Computed values

We ran r2SCAN on In5GaSn in Imma and found that its E above hull is 94 meV/atom.
We ran r2SCAN on In12Ga3Sn in Pmmm, orthorhombic and found that its E above hull is 75 meV/atom.
We ran r2SCAN+U on trivanadium heptoxide (V3O7) in P2_1, monoclinic and found that its E above hull is 58 meV/atom and its mass density is 4.25 g/cm3. Experimentally, V3O7 (C2/c) has a density of 3.61 g/cm³.
We ran r2SCAN on Ti2Mn3Fe in R-3m, rhombohedral and found that its E above hull is 50 meV/atom.
When Na3Np2TaN6 in C2/m, monoclinic is calculated with r2SCAN, the E above hull is 32 meV/atom.
When Nb5Mn3 in P4/mmm, tetragonal is calculated with r2SCAN, the E above hull is 87 meV/atom.
We ran r2SCAN+U on CoAuF5 in C2/c, monoclinic and found that its E above hull is 17 meV/atom.
We ran r2SCAN on Sm3AlC in Pm-3m and found that its E above hull is 0.0 meV/atom.
We ran r2SCAN on Cr6Rh5Ir in Immm, orthorhombic and found that its E above hull is 10 meV/atom.
We ran r2SCAN+rVV10 on Ba3PdBi in P2_1/m, monoclinic and found that its E above hull is 92 meV/atom, its cohesive energy is 3.50 eV per atom, its density of states at the Fermi energy is 0.22 per eV per atom, its unrenormalized Sommerfeld coefficient γ0 is 2.55 mJ/(mol K²) and its mass density is 5.74 g/cm3.
We ran r2SCAN on In6Bi in R-3, rhombohedral and found that its E above hull is 52 meV/atom.
We ran r2SCAN on V8Al7 in P4_2/mnm, tetragonal and found that its E above hull is 113 meV/atom.
When Na2Ni2NpSe4 in P-1, triclinic is calculated with r2SCAN, the E above hull is 72 meV/atom.
We ran r2SCAN+rVV10 on Cs4Pr6OsI13 in C2/m, monoclinic (remark: 4f levels left out) and found that its E above hull is 0.0 meV/atom, its net magnetic moment excluding 4f moments is 0.00 μB per formula unit and its ΔEf with SOC is -1.530 eV per atom.
We ran r2SCAN on Sm2CdGe2 in P4/mbm, tetragonal and found that its E above hull is 0.0 meV/atom.
When Ti4MoMn5 in P4/mmm, tetragonal is calculated with r2SCAN, the E above hull is 58 meV/atom.